{"compound": "CaMgSi (calcium magnesium silicide)", "space_group": "Pnma, #62", "method": "r2SCAN with the gap of HSE06, with independent particles", "film extinction coefficient at 365 nm": 3.19, "refractive index n of the film at 365 nm": 2.64}
{"compound": "Sn4Pd5Hf4", "space_group": "P-43m, #215", "method": "r2SCAN, with independent particles", "film extinction coefficient at 365 nm": 2.58, "refractive index n of the film at 365 nm": 3.13}
{"compound": "PtSi2", "space_group": "Cmce, #64", "method": "r2SCAN, with independent particles", "film extinction coefficient at 365 nm": 3.03, "refractive index n of the film at 365 nm": 3.13}
{"compound": "Ru4TiSc3", "space_group": "Im-3m, #229", "method": "r2SCAN, with independent particles", "film extinction coefficient at 365 nm": 2.67, "refractive index n of the film at 365 nm": 3.34}
{"compound": "Ni5Co5TiZr4Sc5As10", "space_group": "R3m, #160", "method": "r2SCAN with the gap of HSE06, with independent particles", "film extinction coefficient at 365 nm": 2.45, "refractive index n of the film at 365 nm": 4.04}
{"compound": "AlCuOTe", "space_group": "P4/nmm, #129", "method": "r2SCAN, with independent particles", "film extinction coefficient at 365 nm": 1.80, "refractive index n of the film at 365 nm": 1.95}
{"compound": "InRu4Sc3", "space_group": "Im-3m, #229", "method": "r2SCAN, with independent particles", "film extinction coefficient at 365 nm": 2.62, "refractive index n of the film at 365 nm": 3.48}
{"compound": "AuSi", "space_group": "Pmma, #51", "method": "r2SCAN, with independent particles", "film extinction coefficient at 365 nm": 1.98, "refractive index n of the film at 365 nm": 3.45}
{"compound": "Sn3InAs", "space_group": "P-42m, #111", "method": "r2SCAN, with independent particles", "film extinction coefficient at 365 nm": 2.68, "refractive index n of the film at 365 nm": 3.67}
{"compound": "HfTi3P4", "space_group": "P3m1", "method": "r2SCAN, with independent particles", "film extinction coefficient at 365 nm": 2.29, "refractive index n of the film at 365 nm": 2.78}
{"compound": "Ag2Te3", "space_group": "Fdd2, #43", "method": "r2SCAN+rVV10, with independent particles", "film extinction coefficient at 365 nm": 2.17, "refractive index n of the film at 365 nm": 2.21}
{"compound": "AlCuGe2As4", "space_group": "I-4, #82", "method": "r2SCAN with the gap of HSE06, with independent particles", "film extinction coefficient at 365 nm": 1.73, "refractive index n of the film at 365 nm": 3.51}
{"compound": "W3N2", "space_group": "R-3m", "method": "r2SCAN, with independent particles", "film extinction coefficient at 365 nm": 2.03, "refractive index n of the film at 365 nm": 3.17}
{"compound": "ScHfPt2SnBi", "space_group": "P-4m2", "method": "r2SCAN with the gap of HSE06, with independent particles", "film extinction coefficient at 365 nm": 2.80, "refractive index n of the film at 365 nm": 3.48}
{"compound": "Ga2SrAs2", "space_group": "P6_3/mmc, #194", "method": "r2SCAN with the gap of HSE06, with independent particles", "film extinction coefficient at 365 nm": 2.17, "refractive index n of the film at 365 nm": 4.34}
{"compound": "Be4SbO7", "space_group": "F-43m, #216", "method": "r2SCAN, with independent particles", "film extinction coefficient at 365 nm": 0.03, "refractive index n of the film at 365 nm": 1.55}
{"compound": "SnLaPb2NaSe5", "space_group": "P1, #1", "method": "r2SCAN with the gap of HSE06, with independent particles", "film extinction coefficient at 365 nm": 2.15, "refractive index n of the film at 365 nm": 3.93}
{"compound": "Al4LaNaSi4", "space_group": "P4/mmm, #123", "method": "r2SCAN, with independent particles", "film extinction coefficient at 365 nm": 3.45, "refractive index n of the film at 365 nm": 3.27}
{"compound": "NbZnSi", "space_group": "Cmcm", "method": "r2SCAN+D4, with independent particles", "film extinction coefficient at 365 nm": 2.87, "refractive index n of the film at 365 nm": 3.27}
{"compound": "Ga4BiSb3", "space_group": "Pmn21", "method": "r2SCAN, with independent particles", "film extinction coefficient at 365 nm": 3.24, "refractive index n of the film at 365 nm": 3.30}
{"compound": "SnHfO3", "space_group": "R3m, #160", "method": "r2SCAN with the gap of HSE06, with independent particles", "film extinction coefficient at 365 nm": 0.00, "refractive index n of the film at 365 nm": 2.55}
{"compound": "Sc2PbTe3Se", "space_group": "Pnma, #62", "method": "r2SCAN with the gap of HSE06, with independent particles", "film extinction coefficient at 365 nm": 2.39, "refractive index n of the film at 365 nm": 3.50}
{"compound": "Ru4Ag3Te8SBr", "space_group": "Pmn2_1, #31", "method": "r2SCAN+rVV10, with independent particles", "film extinction coefficient at 365 nm": 2.54, "refractive index n of the film at 365 nm": 3.46}
{"compound": "Dy3Er3Pb2B2", "space_group": "Amm2", "method": "r2SCAN, with independent particles", "film extinction coefficient at 365 nm": 2.17, "refractive index n of the film at 365 nm": 2.32}